Computed values

At the r2SCAN level, Cu2 Ge1 Nb1 (space group #123) shows a bare Drude plasma energy of 4.45 eV, an unscreened plasma energy (minimum over polarisation directions) of 3.60 eV, an energy of the lowest plasmon mode of 16.90 eV, a solar absorptance α$_s$ (opaque) of 50 %, a visible transmittance T$_{vis}$ at a film thickness of 10 nm of 26 % and a hyperbolic spectral bandwidth Δ(ħω) of 0.00 eV.
At the r2SCAN level, Ca2 Rh4 Sb3 Zn1 (space group #115) shows a bare Drude plasma energy of 3.75 eV, an unscreened plasma energy (minimum over polarisation directions) of 3.46 eV, an energy of the lowest plasmon mode of 13.70 eV, a −ε$_1$/ε$_2$ at 633 nm of 0.33, a solar absorptance α$_s$ (opaque) of 41 % and a visible transmittance T$_{vis}$ at a film thickness of 10 nm of 33 %.